Computed values

MACE-MPA-0 (machine-learned potential) run on Ti2Nb5 [C2/m, no. 12], ε_biax = +2% in the (001) plane, all other strains zero finished: total energy per atom referenced to zero strain = 12.44 meV atom⁻¹, average in-plane normal stress (+ tensile, − compressive) = 5.286 GPa
r²SCAN run on MgGeN2 [R3m, no. 160], +1.6% (0001) biaxial strain finished: total energy per atom referenced to zero strain = 6.206 meV atom⁻¹, average in-plane normal stress (+ tensile, − compressive) = 5.288 GPa
PET-MAD-S 1.6+D3(BJ) (machine-learned potential) run on Mo2S2SeTe [P3m1], +3% biaxial strain in the (0001) plane finished: total energy per atom referenced to zero strain = 21.42 meV atom⁻¹, average in-plane normal stress (+ tensile, − compressive) = 5.585 GPa
MACE-MPA-0 (machine-learned potential) run on TiSi3O8 [R3m, no. 160], applied [0001]–[1-100] shear of +2.25% finished: total energy per atom referenced to zero strain = -3.604 meV atom⁻¹, τ = 0.800 GPa
PET-OMAD-S (machine-learned potential) run on MoRu3 [P3m1], +2% uniaxial strain along [0001] finished: total energy per atom referenced to zero strain = 7.034 meV atom⁻¹, σ (uniaxial, tension positive) = 8.226 GPa
PBEsol run on Cd2SeTe [R3m, no. 160], -1% (0001) biaxial strain finished: total energy per atom referenced to zero strain = 1.717 meV atom⁻¹, average in-plane normal stress (+ tensile, − compressive) = -0.780 GPa
EAM (force field) run on Mg2PtPd [Fm-3m], +0.5% uniaxial strain along [111] finished: total energy per atom referenced to zero strain = 0.288 meV atom⁻¹, σ (uniaxial, tension positive) = 1.037 GPa
PET-MAD-S 1.6+D3(BJ) (machine-learned potential) run on Ca2H2ClBr [P4mm, no. 99], -3% (001) biaxial strain finished: total energy per atom referenced to zero strain = 7.417 meV atom⁻¹, average in-plane normal stress (+ tensile, − compressive) = -2.363 GPa
PBEsol run on GdCo3B2 [P6/mmm], -3% uniaxial strain along [0001] (remark: doubtful) finished: total energy per atom referenced to zero strain = 7.008 meV atom⁻¹
PET-MAD-S 1.6 (machine-learned potential) run on CuS [P42/mmc, no. 131], +2% (001) biaxial strain finished: total energy per atom referenced to zero strain = 4.560 meV atom⁻¹, average in-plane normal stress (+ tensile, − compressive) = 2.010 GPa
PBEsol run on Ba2ZrSnO6 [P4/mmm], +1% biaxial strain in the (001) plane finished: total energy per atom referenced to zero strain = 2.681 meV atom⁻¹, average in-plane normal stress (+ tensile, − compressive) = 3.166 GPa
PET-OMat-S (machine-learned potential) run on AgCuAl3 [P2/m], +0.5% uniaxial strain along [100] finished: total energy per atom referenced to zero strain = 0.095 meV atom⁻¹, σ (uniaxial, tension positive) = 0.379 GPa